orthorhombic bismuth selenoiodide (Pnma) | HSE06 + SOC | undoped conductivity over relaxation time (600 K) 2e-05 ×10¹⁸ per Ω m s
monoclinic KEu2F8 (C2/m) | hybrid DFT (HSE06) | calculated band gap 0.11 eV
SrBi2Nb2O9 (Cmc21) | DFT (r2SCAN) | hole polaron mass 12 m_e
hexagonal BaZnGe (P63/mmc), p-type carriers | r2SCAN + SOC (remark: The undoped crystal's own electrons and holes change the coefficient by 10 μV/K or more up to 10²¹ per cm³ at 300 K, up to 10²¹ at 600 K and up to 10²¹ at 900 K, and the second set's often at heavier doping and lower temperature too. Those values, of which some even have their sign reversed, hang on the overlap, and on giving electrons and holes the same relaxation time. r2SCAN can close a real gap. HSE06 gives these bands no gap) | highest power factor over relaxation time (300 K) 0.10 ×10¹⁰ W/(m K² s)
trigonal SrPdSbO6 (P312) | DFT (r2SCAN) | spin wave stiffness 388 meV Å² | exchange stiffness 1.2 pJ/m
trigonal cadmium oxide (P3m1), p-type carriers | HSE06 + SOC | Seebeck coefficient at 300 K (doping 1e+18 per cm³) 612 μV/K | Seebeck coefficient at 300 K (doping 1e+19 per cm³) 415 μV/K | Seebeck coefficient at 300 K (doping 1e+20 per cm³) 228 μV/K | Seebeck coefficient at 300 K (doping 1e+21 per cm³) 88 μV/K
TiVCrMn (P4mm) | r2SCAN + SOC | orbital moments (spins along c, Cr) -0.009 μB | orbital moments (spins along c, Mn) 0.010 μB
P21/c BaO2H2(001) contacted by P63/mmc CuS(0001) | r2SCAN+rVV10 with HSE06 band edges (remark: this method failed a lab check: a barrier's change between two metals on one substrate) | electron barrier 5.30 eV | hole barrier 1.18 eV
orthorhombic Ta2Ru3Sn (Pmmm) | DFT (r2SCAN) | states at Fermi level with spin-orbit coupling 0.66 per eV per atom
I-42d ZnGeP2(101) on an I-42d CuGaSe2(101) substrate, lattice match 2 | r2SCAN+rVV10 with HSE06 band edges (remark: this method missed its lab check) | valence offset (film less substrate) 0.17 eV
Li3AlMo2O6(AsO4)2 (P-1), at 300 K | DFT (r2SCAN) | heat capacity weighted anharmonic linewidth percent of frequency 6.0
monoclinic La3YCo2 (C2/m) | DFT (r2SCAN) | field gradient's asymmetry (Y) 0.25
K2HgZn2Se4 (C2/m) | r2SCAN+rVV10 | quadrupole coupling size (Hg) 409 MHz | highest NQR line (Hg) 205 MHz
cubic SiAs4Se8 (F-43m), Si_As defect | DD-RSH-CAM | transition level above valence band (+1/0) 0.62 eV | transition level below conduction band (+1/0) 0.38 eV | transition level above valence band (0/-1) 0.78 eV | transition level below conduction band (0/-1) 0.22 eV
V3Ru3Ir2 (Pmmm) | r2SCAN + SOC | magnetic anisotropy constant 0.082 MJ/m³ | magnetic anisotropy energy 0.055 meV per magnetic atom
Mg2NbN3 (C2/c), Nb on Mg's site | r2SCAN with HSE06 band edges (remark: further charges may be stable) | zero phonon line (hole capture at charge +2) 1.65 eV | emission peak if radiative (hole capture at charge +2) 1.24 eV